The recoil ejection of SiF from the surface of clean Si(100)-p(2×2) buckled-dimer surface after addition of 3.4 F atoms per nm² (1.18 nm² cell, 0 K, one simulation of a 8.549 eV kick along the outward normal to the whole SiF unit, which is anchored by 3 Si-Si bonds and whose Si sits 1.52 Å below the top atom) was studied in r2SCAN molecular dynamics, where its change in SiF height from 0 to 108.12 fs equals 3.53 angstrom, its change in SiF height from 0 to 137.54 fs equals 4.01 angstrom and its change in SiF height from 0 to 176.77 fs equals 4.54 angstrom.